* BiSbTa2Se8, 2D form: PET-MAD-S 1.6 (machine-learned potential) (remark: doubtful: the cell and its end members may not have kept one structure) mixing energy relative to isostructural SbTaSe4 and BiTaSe4 sheets 0.620 meV atom⁻¹